free-standing (101) slab of tetragonal (P42/nmc) HfO2 with 6 cation layers, indexed using lattice constants 3.6 × 3.6 × 5.2 Å, uncoated, 1 V_O and 1 Hf-site Ca per lateral cell of 45 Å², dopants confined to the second cation plane from the top | one-shot HSE06 on r²SCAN+rVV10 orbitals and geometries (remark: not checked against measurements; the doped film is only metastable) | solution energy (taking up rock-salt CaO and giving off monoclinic HfO2) -1.115 eV per Ca